Within DFT (PBE), AlGaYN<sub>3</sub> in Cm is found to have a theoretical band gap of 2.38 eV.
MgGe2PbO5 in P3m1 (at 2 GPa) was studied in rSCAN (remark: doubtful: the gap is so narrow that the bands may be crossed or inverted), where its theoretical band gap equals 0.04 eV.
NbCrP8 in C2 was studied in TPSS, where its theoretical band gap equals 0.00 eV.
ordered WNbS<sub>3.5</sub>Se<sub>0.5</sub> in Pm was studied in r2SCAN+D3(BJ), where its theoretical band gap equals 0.00 eV.
Zn<sub>6</sub>SSe<sub>3</sub>Te<sub>2</sub> in P3m1 (1.5 GPa) was studied in optB88-vdW, where its theoretical band gap equals 0.44 eV.
ZnB4Ge in Pmmm was studied in DFT-LDA, where its theoretical band gap equals 0.00 eV.
AlRbO<sub>2</sub> in Fd-3m was studied in GW (G0W0 from PBE), where its theoretical band gap equals 5.74 eV.
Within HSE06 hybrid DFT, ZnHgS2 in P-4m2 (-0.75% uniaxial strain along [100]) is found to have a theoretical band gap of 1.63 eV.